Simulation summary

formula & case & functional & remark & result \\
\hline
3-atom Co cluster on the Cu(100) surface & lowest-energy structure found, unreacted with the surface & r²SCAN+rVV10 & this method missed its lab check & binding energy per atom against isolated adatoms (positive if bound) 0.33 eV; energy to detach one atom as an isolated adatom 0.56 eV; binding energy per atom against free atoms (positive if bound) 3.74 eV \\
clean distorted cubic TaN(100) surface with an adsorbed Al_3 cluster & lowest-energy structure found, unreacted with the surface & DFT-PBEsol & the same calculation in r2SCAN+rVV10 missed its lab check; a soft, vacancy-free slab, unlike the real crystal & binding energy per atom against isolated adatoms (positive if bound) 0.25 eV; energy to detach one atom as an isolated adatom 0.28 eV; energy per atom relative to the bulk metal 0.20 eV; binding energy per atom against free atoms (positive if bound) 3.61 eV \\
Ir_6 on clean TiN(100) & lowest-energy structure found, unreacted with the surface & r²SCAN+rVV10 & this method missed its lab check; a larger cell may hold a lower, longer shape & binding energy per atom against isolated adatoms (positive if bound) 1.16 eV; energy to detach one atom as an isolated adatom 1.31 eV; energy per atom relative to the bulk metal 1.74 eV; binding energy per atom against free atoms (positive if bound) 5.84 eV; energy to split into adsorbed clusters of 4 and 2 atoms 1.71 eV; energy to split into adsorbed clusters of 3 and 3 atoms 2.13 eV \\
4-atom antimony nucleus on the surface of monolayer WSe$_2$ & lowest-energy structure found, unreacted with the surface & DFT-PBEsol & the same calculation in r2SCAN+rVV10 missed its lab check & binding energy per atom against isolated adatoms (positive if bound) 2.45 eV; energy to detach one atom as an isolated adatom 3.99 eV; binding energy per atom against free atoms (positive if bound) 2.69 eV; energy to split into adsorbed clusters of 2 and 2 atoms 3.40 eV \\
2-atom gold nucleus on the surface of monolayer WS$_2$ & lowest-energy structure found, unreacted with the surface & r²SCAN+rVV10 & this method missed its lab check & binding energy per atom against isolated adatoms (positive if bound) 1.01 eV; energy to detach one atom as an isolated adatom 2.02 eV; energy per atom relative to the bulk metal 1.84 eV; binding energy per atom against free atoms (positive if bound) 1.98 eV \\
a 4-atom Mo cluster on a free monolayer of MoS2, with one top S in 16 missing & lowest form found, unreacted with the surface & HSE06+D3(BJ)//r²SCAN+rVV10 & the same calculation in r2SCAN+rVV10 missed its lab check; each separated part has a vacancy of its own; rests on an intact structure that is metastable against reacting with the surface & binding energy per atom against isolated adatoms (positive if bound) -0.48 eV; energy to split into adsorbed clusters of 2 and 2 atoms -0.72 eV \\
adsorbed Mo2 cluster on fully passivated Si(100)-(2×1) with one Si–NH$_2$ and one Si–H bond per dimer and every NH$_2$ on the same side of the dimer row & lowest-energy motif found, surface reactions not excluded & r²SCAN+rVV10 & this method missed its lab check; may include a change of the surface itself; an atom lies within the surface; includes the cost of raising sunken adatoms to the surface; it reacts with the surface, and a lower structure may well be missing & binding energy per atom against isolated adatoms (positive if bound) 0.49 eV \\
Sn_2 cluster adsorbed on the α-cristobalite SiO$_2$(101) surface at a coverage of 4.9 single silanols/nm² & lowest-energy structure found, unreacted with the surface & DFT-PBEsol & the same calculation in r2SCAN+rVV10 missed its lab check & binding energy per atom against isolated adatoms (positive if bound) 0.90 eV; energy to detach one atom as an isolated adatom 1.80 eV \\
2-atom Ag cluster on the W(110) surface & lowest-energy structure found, unreacted with the surface & DFT-PBEsol & the same calculation in r2SCAN+rVV10 missed its lab check & binding energy per atom against isolated adatoms (positive if bound) 0.05 eV; energy to detach one atom as an isolated adatom 0.10 eV; energy per atom relative to the bulk metal -0.07 eV; binding energy per atom against free atoms (positive if bound) 3.16 eV \\
Cu_4 adsorbed on pristine β-Mo$_2$N(001) & lowest-energy structure found, unreacted with the surface & RPBE & the same calculation in r2SCAN+rVV10 missed its lab check & binding energy per atom against isolated adatoms (positive if bound) 0.07 eV; energy to detach one atom as an isolated adatom 0.27 eV; energy per atom relative to the bulk metal 0.34 eV; binding energy per atom against free atoms (positive if bound) 2.70 eV \\
3-atom Ir cluster on the Ag(111) surface & lowest-energy structure found, unreacted with the surface & DFT-PBEsol & the same calculation in r2SCAN+rVV10 missed its lab check & binding energy per atom against isolated adatoms (positive if bound) 1.57 eV; energy to detach one atom as an isolated adatom 2.52 eV; energy per atom relative to the bulk metal 2.94 eV; binding energy per atom against free atoms (positive if bound) 5.43 eV \\
In_5 on monolayer h-BN & lowest-energy structure found, unreacted with the surface & rev-vdW-DF2 & the same calculation in r2SCAN+rVV10 missed its lab check & binding energy per atom against isolated adatoms (positive if bound) 1.17 eV; energy to detach one atom as an isolated adatom 1.52 eV; binding energy per atom against free atoms (positive if bound) 1.46 eV; energy to split into adsorbed clusters of 3 and 2 atoms 2.08 eV \\
a 2-atom Rh cluster on bare GaAs(110) & lowest form found, including any reaction with the surface & HSE06+D3(BJ)//r²SCAN+rVV10 & the same calculation in r2SCAN+rVV10 missed its lab check; an atom lies within the surface; it reacts with the surface, and a lower structure may well be missing & binding energy per atom against isolated adatoms (positive if bound) 0.09 eV; binding energy per atom against free atoms (positive if bound) 4.27 eV \\
a 4-atom Mo cluster on bare MgO(100) & lowest form found, unreacted with the surface & r²SCAN+rVV10 & this method missed its lab check & binding energy per atom against isolated adatoms (positive if bound) 2.18 eV; energy to detach one atom as an isolated adatom 3.75 eV; energy per atom relative to the bulk metal 3.17 eV; binding energy per atom against free atoms (positive if bound) 2.82 eV; energy to split into adsorbed clusters of 2 and 2 atoms 2.99 eV \\
a 2-atom Ti cluster on bare InP(110) & lowest form found, including any reaction with the surface & rev-vdW-DF2 & the same calculation in r2SCAN+rVV10 missed its lab check; an atom lies within the surface; it reacts with the surface, and a lower structure may well be missing & binding energy per atom against isolated adatoms (positive if bound) 0.30 eV; energy per atom relative to the bulk metal 0.30 eV; binding energy per atom against free atoms (positive if bound) 5.09 eV \\
3-atom Pt cluster on the bare α-Al$_2$O$_3$(0001) surface & lowest-energy structure found, unreacted with the surface & r²SCAN+rVV10 & this method missed its lab check; the flat form isn't level & binding energy per atom against isolated adatoms (positive if bound) 1.43 eV; energy to detach one atom as an isolated adatom 2.32 eV; energy per atom relative to the bulk metal 2.23 eV; binding energy per atom against free atoms (positive if bound) 3.88 eV \\
6-atom Ni nanocluster on a single-layer 1T-HfS$_2$ nanosheet & lowest-energy structure found, unreacted with the surface & rev-vdW-DF2 & the same calculation in r2SCAN+rVV10 missed its lab check; a larger cell may hold a lower, longer shape; rests on an intact structure that is metastable against reacting with the surface; the flat form isn't level & binding energy per atom against isolated adatoms (positive if bound) -0.43 eV; energy to detach one atom as an isolated adatom -0.79 eV; energy per atom relative to the bulk metal 0.86 eV; energy to split into adsorbed clusters of 4 and 2 atoms -0.32 eV; energy to split into adsorbed clusters of 3 and 3 atoms -0.70 eV \\
Ni_4 supported on bare W$_2$N(001) with the tetragonal β-Mo$_2$N structure & lowest-energy structure found, unreacted with the surface & r²SCAN+rVV10 & this method missed its lab check; rests on an intact structure that is metastable against reacting with the surface; the slab's magnetism may be an artefact; the surface is metastable, as it has a lower form & binding energy per atom against isolated adatoms (positive if bound) 0.02 eV; energy to detach one atom as an isolated adatom -0.13 eV; energy per atom relative to the bulk metal 0.34 eV; binding energy per atom against free atoms (positive if bound) 4.51 eV; energy to split into adsorbed clusters of 2 and 2 atoms 0.77 eV \\
Rh_4 on clean AlN(10$\bar{1}$0) & lowest-energy structure found, unreacted with the surface & rev-vdW-DF2 & the same calculation in r2SCAN+rVV10 missed its lab check; a larger cell may hold a lower, longer shape & binding energy per atom against isolated adatoms (positive if bound) 0.81 eV; energy to detach one atom as an isolated adatom 0.96 eV; energy per atom relative to the bulk metal 1.62 eV; binding energy per atom against free atoms (positive if bound) 4.49 eV; energy to split into adsorbed clusters of 2 and 2 atoms 0.85 eV \\
Au_4 on clean monoclinic HfO$_2$($\bar{1}$11) & lowest-energy structure found, unreacted with the surface & r²SCAN+rVV10 & this method missed its lab check; the flat form isn't level & binding energy per atom against isolated adatoms (positive if bound) 1.18 eV; energy to detach one atom as an isolated adatom 2.03 eV; energy per atom relative to the bulk metal 1.15 eV; binding energy per atom against free atoms (positive if bound) 2.67 eV; energy to split into adsorbed clusters of 2 and 2 atoms 0.53 eV \\
a 4-atom Mn cluster on bare GaN(10-10) & lowest form found, unreacted with the surface & DFT-PBEsol & the same calculation in r2SCAN+rVV10 missed its lab check; a much lower form may have been missed; the flat form isn't level & binding energy per atom against isolated adatoms (positive if bound) 0.55 eV; energy to detach one atom as an isolated adatom 1.44 eV; binding energy per atom against free atoms (positive if bound) 3.07 eV; energy to split into adsorbed clusters of 2 and 2 atoms 1.08 eV \\
3-atom Au cluster on the Rh(111) surface & lowest-energy structure found, unreacted with the surface & DFT-PBEsol & the same calculation in r2SCAN+rVV10 missed its lab check & binding energy per atom against isolated adatoms (positive if bound) 0.19 eV; energy to detach one atom as an isolated adatom 0.36 eV; energy per atom relative to the bulk metal 0.17 eV; binding energy per atom against free atoms (positive if bound) 3.56 eV \\
a 3-atom Ir cluster on Si0.5Ge0.5(100)-(2×1), with one H on each dimer atom & lowest form found, including any reaction with the surface & rev-vdW-DF2 & the same calculation in r2SCAN+rVV10 missed its lab check; may include a change of the surface itself; it reacts with the surface, and a lower structure may well be missing & binding energy per atom against isolated adatoms (positive if bound) 1.08 eV; energy per atom relative to the bulk metal 0.83 eV; binding energy per atom against free atoms (positive if bound) 6.88 eV \\
a 5-atom Rh cluster on Ru(0001) & lowest form found, unreacted with the surface & RPBE & the same calculation in r2SCAN+rVV10 missed its lab check & binding energy per atom against isolated adatoms (positive if bound) 0.33 eV; energy per atom relative to the bulk metal 0.29 eV; binding energy per atom against free atoms (positive if bound) 4.70 eV; energy to split into adsorbed clusters of 3 and 2 atoms 0.76 eV \\
Ru_3 cluster on Mo(110) with a 1/2 ML (2×1) O overlayer in threefold hollows & lowest-energy motif found, surface reactions not excluded & RPBE & the same calculation in r2SCAN+rVV10 missed its lab check; it reacts with the surface, and a lower structure may well be missing & binding energy per atom against isolated adatoms (positive if bound) 0.70 eV; energy per atom relative to the bulk metal 1.13 eV; binding energy per atom against free atoms (positive if bound) 4.85 eV \\
2-atom Rh nanocluster on a single-layer 1T-SnS$_2$ nanosheet & lowest-energy structure found, unreacted with the surface & HSE06+D3(BJ)//r²SCAN+rVV10 & the same calculation in r2SCAN+rVV10 missed its lab check; rests on an intact structure that is metastable against reacting with the surface; the flat form isn't level & binding energy per atom against isolated adatoms (positive if bound) -0.59 eV; energy to detach one atom as an isolated adatom -1.18 eV; binding energy per atom against free atoms (positive if bound) 3.66 eV \\
2-atom ruthenium cluster supported on clean CoSi$_2$(111) with Si-Co-Si trilayer termination & lowest-energy structure found, unreacted with the surface & r²SCAN+rVV10 & this method missed its lab check; rests on an intact structure that is metastable against reacting with the surface; the flat form isn't level & binding energy per atom against isolated adatoms (positive if bound) -0.92 eV; energy to detach one atom as an isolated adatom -1.84 eV; energy per atom relative to the bulk metal 0.65 eV; binding energy per atom against free atoms (positive if bound) 6.02 eV \\
Mo_4 on clean TaC(100) & lowest-energy structure found, unreacted with the surface & RPBE & the same calculation in r2SCAN+rVV10 missed its lab check & binding energy per atom against isolated adatoms (positive if bound) 1.61 eV; energy to detach one atom as an isolated adatom 2.87 eV; energy per atom relative to the bulk metal 1.24 eV; binding energy per atom against free atoms (positive if bound) 4.41 eV; energy to split into adsorbed clusters of 2 and 2 atoms 2.51 eV \\
a 6-atom Co cluster on bare TiC(100) & lowest form found, unreacted with the surface & RPBE & the same calculation in r2SCAN+rVV10 missed its lab check & binding energy per atom against isolated adatoms (positive if bound) 0.86 eV; energy per atom relative to the bulk metal 0.92 eV; binding energy per atom against free atoms (positive if bound) 3.43 eV; energy to split into adsorbed clusters of 3 and 3 atoms 1.56 eV \\
5-atom In cluster on the Al(111) surface & lowest-energy structure found, unreacted with the surface & RPBE & the same calculation in r2SCAN+rVV10 missed its lab check & binding energy per atom against isolated adatoms (positive if bound) 0.12 eV; binding energy per atom against free atoms (positive if bound) 2.04 eV; energy to split into adsorbed clusters of 3 and 2 atoms 0.23 eV \\
Mn3 cluster adsorbed on graphene & lowest-energy structure found, unreacted with the surface & r²SCAN+rVV10 & this method missed its lab check & binding energy per atom against isolated adatoms (positive if bound) 0.75 eV; energy to detach one atom as an isolated adatom 1.49 eV; binding energy per atom against free atoms (positive if bound) 1.16 eV \\
a 2-atom Ni cluster on bare ZrN(100) & lowest form found, unreacted with the surface & r²SCAN+rVV10 & this method missed its lab check; the program warned about an electronic state & binding energy per atom against isolated adatoms (positive if bound) 0.38 eV; energy to detach one atom as an isolated adatom 0.76 eV; energy per atom relative to the bulk metal 1.15 eV; binding energy per atom against free atoms (positive if bound) 3.70 eV \\